DFT results

When Ta2O5 (C2/m) (at 6 GPa) is calculated with r²SCAN, the calculated bandgap is 2.59 eV. In the lab, Ta2O5 (phase not stated) at ambient pressure shows a band gap of 3.9 eV. We ran r²SCAN on monoclinic Al6Ga2N6AsP (Cm) (+3% axial strain along [100] at fixed cross-section) and found that its calculated bandgap is 0.00 eV. When rhombohedral AlCdAsTe (R3m) is calculated with HSE12, the calculated bandgap is 1.39 eV. When orthorhombic ordered CuCdS0.5Se1.5 (Cmmm) (at the lattice parameters of Cu2Ge2SSe3) is calculated with PBEsol+DMFT, the calculated bandgap is 0.00 eV. We ran HSE06 on Cu2B2SSe3 (P1) (C2 order with 50% unlike pairs) and found that its calculated bandgap is 2.39 eV. We ran HSE06 on rhombohedral Ga4CdSb4Se (R3m) and found that its calculated bandgap is 0.74 eV. We ran HSE06 on tetragonal NbAlSr2O6 (P4/mmm) (P4/mmm atomic arrangement with 67% mixed pairs) and found that its calculated bandgap is 3.76 eV. When cubic InCoMn2 (F-43m) is calculated with PBEsol (remark: doubtful), the calculated bandgap is 0.00 eV. When Rb2K2AgAuP2 (Pm) (+0.75% biaxial strain in the (010) plane) is calculated with HSE06, the calculated bandgap is 1.71 eV. When Ga4AlP2As3 (Imm2) is calculated with GW (G0W0@HSE06), the calculated bandgap is 2.10 eV. We ran r²SCAN on CdMg2ZnS4 (P3m1) (P3m1 order with 20% unlike pairs) and found that its calculated bandgap is 2.45 eV. We ran vdW-DF3-opt2 on Rb2GeBr2I2 (I4/mmm) and found that its calculated bandgap is 1.34 eV. When monoclinic ReSnNb2Se8 (Cm) is calculated with LDA, the calculated bandgap is 0.00 eV. When monoclinic PbCsH (P21/m) is calculated with HSE03, the calculated bandgap is 0.54 eV. We ran DSH on NOBr (Pnma) and found that its calculated bandgap is 2.38 eV. We ran TASK on monoclinic Al7P6Sb (Cm) and found that its calculated bandgap is 1.29 eV. We ran rSCAN on rhombohedral B2PSb (R3m) and found that its calculated bandgap is 0.45 eV. We ran HISS on orthorhombic Cu2Ag2EuBaGe4 (C222) and found that its calculated bandgap is 0.00 eV. We ran r²SCAN on hexagonal GaTa6Si (P-6m2) and found that its calculated bandgap is 0.00 eV. When trigonal GaAgS2 (P3m1) (+3% axial strain along [11-20] at fixed cross-section) is calculated with GLLB-SC, the calculated bandgap is 1.52 eV. In experiments on unstrained GaAgS2 (chalcopyrite, I-42d), the band gap is 2.7 eV (298 K). When ScAu4Sn (F-43m) (on the lattice of ScCu4Sn) is calculated with revTPSS, the calculated bandgap is 0.00 eV. We ran HSE06 on rhombohedral AuCa2O2Cl (R-3m) ((0001)-plane biaxial strain: +2%) (remark: doubtful: the k-points may have missed a band edge, or a crossing of bands) and found that its calculated bandgap is 4.11 eV. When cubic SnK2Cl6 (Fm-3m) is calculated with AM05, the calculated bandgap is 2.23 eV. When monoclinic ordered Ge3Sn0.5Si1.5C3 (Pm) ((001)-plane biaxial strain: +2%) is calculated with r²SCAN, the calculated bandgap is 0.40 eV. We ran HSE06+D3 on orthorhombic CTe2 (Pbcn) and found that its calculated bandgap is 1.58 eV. We ran HISS on monoclinic ordered ZnS0.5Se0.25Te0.25 (Pm) and found that its calculated bandgap is 2.04 eV. We ran HSEsol on trigonal ZrSn3S3Se5 (P3m1) and found that its calculated bandgap is 1.22 eV. We ran DD-r2SCANH on tetragonal CO2 (P42/mnm) (pressure: 1 GPa) and found that its calculated bandgap is 11.76 eV. When monoclinic ReW2SSe5 (Cm) ((001)-plane biaxial strain: +3%) is calculated with LDA, the calculated bandgap is 0.00 eV. We ran HSE06 on B1 UAs and found that its calculated bandgap is 0.00 eV. In experiments on it, the band gap is 0 eV (a metal, no gap). When Co3CuAl2 (P3m1) (at 3 GPa) is calculated with r²SCAN, the calculated bandgap is 0.00 eV. When tetragonal Ni6FeGe (P4/mmm) (uniaxially strained by -0.8% along [001]) is calculated with PBEsol+DMFT, the calculated bandgap is 0.00 eV.